Simulation summary

Si-site B complexed with H in the vicinity of the Si(001)–Si4O5N2 interface, 7.7 Å into the Si from interface 1 | HSE06 (remark: one site in one model; not checked against measurements) | H binding energy for a Fermi level at the top of the Si valence band, measured from interstitial H lying 5.5 Å into the Si (positive means bound): 0.80 eV | binding energy relative to interstitial H at a depth of 5.5 Å in the Si (positive if bound) with the Fermi level at Si midgap: 0.80 eV | H binding energy referenced to an interstitial site 5.5 Å inside the Si (Fermi energy at the CBM of Si, positive if favorable): 0.22 eV